Computed values

Calculations on the reaction O-Zr(NMe2)3* + O → O-Zr(NMe2)2(NMeCH2)* + OH (hydrogen abstraction by a radical; following O-H* + Zr(NMe2)4 → O-Zr(NMe2)3* + HNMe2; the grafted Zr is bonded to one O and one OH of the surface) on hydroxylated α-cristobalite SiO2(101) with 4.9 single silanols per nm² (surface cell area 1.63 nm²) with r²SCAN+rVV10 (remark: other bonds change too; the starting surface has a lower form) yield a zero-point vibrational contribution to the energy of reaction, from isolated reactants to isolated products of -0.13 eV.